DFT results

Within LDA, ZrSSe [I2_12_12_1] is found to have a conduction-band effective mass of 0.97 m_e.
GaAlNAs [P3m1] was studied in PBEsol, where its electronic density of states near the Fermi level (within about 0.4 eV) equals 0.150 states/eV per atom.
Within r2SCAN, Sn2SSeTe2 [P3m1] (remark: doubtful: it includes the strain energy of another functional's geometry) is found to have a ΔEf of -0.21 eV per atom.
Within GLLB-SC, cubic BaTiO3 [Pm-3m] is found to have a conduction-band effective mass of 0.77 m_e. Experimentally, BaTiO3 (P4mm) has an electron mass of 6.5 m_e (n-type).
A sheet of SnBiSbS4 was studied in rev-vdW-DF2, where its ΔEf equals -0.42 eV per atom.
TiHfCN [P4/mmm] was studied in PBE, where its electronic density of states near the Fermi level (within about 0.4 eV) equals 0.310 states/eV per atom.
Within SCAN, ordered CoGe0.5Si0.5 [P2_1/m] is found to have an electronic density of states near the Fermi level (within about 0.4 eV) of 0.335 states/eV per atom, a spin polarisation of the electronic states near the Fermi level of -13.50 % and a largest single-site spin moment (m_max) of 0.677 Bohr magnetons.
Within SevenNet-0 (machine-learned potential), LaLuTa2O8 [C2] (1 + 1 superlattice) is found to have a G_VRH of 56.61 GPa, a VRH-averaged elastic modulus E of 149.5 GPa, a highest phonon frequency at q = 0 for the cell used in the calculation of 778.5 cm⁻¹, a Poisson's ratio (Voigt–Reuss–Hill average) of 0.320, a longitudinal wave speed cL in a polycrystal of 5.011 km s⁻¹ and a polycrystalline shear wave velocity of 2.576 km s⁻¹.